{"formula": "Li₄Rh₈SbTe₃", "sg": "Pm3̄m", "case": "neutral V_Sb center, Sb-rich conditions", "xc": "r²SCAN+rVV10", "formation enthalpy [eV]": 3.2}
{"formula": "Ga9As8N", "sg": "P1", "case": "neutral N vacancy, N-rich", "xc": "DFT-r2SCAN", "formation enthalpy [eV]": 2.0}
{"formula": "GdPt₂Zn₃", "sg": "P6/mmm", "case": "neutral V_Zn center, Zn-rich conditions", "xc": "DFT-r2SCAN", "formation enthalpy [eV]": 1.4}
{"formula": "La₄AuTe₃", "sg": "Pm3̄m", "case": "neutral V_La center, La-rich conditions", "xc": "r²SCAN+rVV10", "formation enthalpy [eV]": 2.3}
{"formula": "Hf4TaN4", "sg": "I4/m", "case": "neutral N vacancy, N-rich", "xc": "DFT-r2SCAN", "formation enthalpy [eV]": 3.8}
{"formula": "Ca₅Sb₂Te₂", "sg": "Cmce", "case": "neutral V_Te center, Te-rich conditions", "xc": "r²SCAN+rVV10", "formation enthalpy [eV]": 4.5}
{"formula": "hollandite-type RbV₄O₈", "case": "neutral Vac_O center, O-rich conditions", "xc": "DFT-r2SCAN", "formation enthalpy [eV]": 3.4}
{"formula": "CaMnF₆", "sg": "R3̄", "case": "neutral V_Mn center, Mn-rich conditions", "xc": "r²SCAN+U", "formation enthalpy [eV]": 14.9}
{"formula": "InGa₁₂Al₃N₁₆", "sg": "I4̄3m", "case": "neutral V_N center, N-rich conditions", "xc": "DFT-r2SCAN", "formation enthalpy [eV]": 3.1}
{"formula": "MgCd₂ZnTe₄", "sg": "I4̄", "case": "neutral V_Te center, Te-rich conditions", "xc": "r²SCAN+rVV10", "formation enthalpy [eV]": 2.9}
{"formula": "Ag₂GeSeS₂", "sg": "Cmc2₁", "case": "neutral V_Ag center, Ag-rich conditions", "xc": "r²SCAN+rVV10", "formation enthalpy [eV]": 0.7}
{"formula": "KAgO", "sg": "I4/mmm", "case": "neutral V_O center, O-rich conditions", "xc": "DFT-r2SCAN", "formation enthalpy [eV]": 3.0}